Simulation summary

r2SCAN+D3(BJ) run on BiGeY (space group Cmcm), neutral Y on the Bi site, periodic cell with 30 atoms finished: density of states within about 0.4 eV of the Fermi level = 0.381 states/eV per atom
DFT-r2SCAN run on TiAl3-type InPd3 (space group I4/mmm), Sn at the In position, 1 out of 8 (remark: doubtful: the average over energy may be far from the value at the Fermi level itself, and can even change the other way) finished: density of states within about 0.4 eV of the Fermi level = 0.446 states/eV per atom
DFT-HSE06 run on BaSb3 (space group C2/m), Ge at the Sb position (3-fold site), 1 out of 24 finished: density of states within about 0.4 eV of the Fermi level = 0.114 states/eV per atom
DFT-r2SCAN run on A15 AuTa3 (space group Pm-3n), Mn at the Ta position, 1 out of 24 finished: density of states within about 0.4 eV of the Fermi level = 0.973 states/eV per atom, spin polarisation near the Fermi level = -1.44 %, net spin moment of the cell = 5.271 μB, largest spin moment on one atom = 3.671 μB
DFT (LDA) run on BCaIr (space group C2/m) finished: density of states within about 0.4 eV of the Fermi level = 0.291 states/eV per atom
MS-B86bl run on CoMgRhSi (space group F-43m), neutral Co on the Mg site, periodic cell with 32 atoms finished: density of states within about 0.4 eV of the Fermi level = 0.388 states/eV per atom, spin polarisation near the Fermi level = 34.46 %, net spin moment of the cell = 7.186 μB, largest spin moment on one atom = 2.029 μB
DFT-HSE06 run on L12 Ag3In, As at the In position, 1 out of 8 finished: density of states within about 0.4 eV of the Fermi level = 0.295 states/eV per atom
r2SCAN+SOC run on GeLa6P2Te3 (space group P-1) finished: density of states within about 0.4 eV of the Fermi level = 0.370 states/eV per atom
DFT-PBEsol run on Hg2Pb4SnTe8Zn (space group C2/m) finished: density of states within about 0.4 eV of the Fermi level = 0.314 states/eV per atom
r2SCAN+SOC run on MoNb6Ru (space group I4/mmm), Au at the Ru position, 1 out of 4 finished: density of states within about 0.4 eV of the Fermi level = 0.708 states/eV per atom
DFT-HSE06 run on InNbTa (space group I4mm), neutral missing Ta atom, periodic cell with 27 atoms finished: density of states within about 0.4 eV of the Fermi level = 0.563 states/eV per atom
HSEsol run on CuHf4Rh (space group P4/mmm), neutral missing Cu atom, periodic cell with 24 atoms finished: density of states within about 0.4 eV of the Fermi level = 0.540 states/eV per atom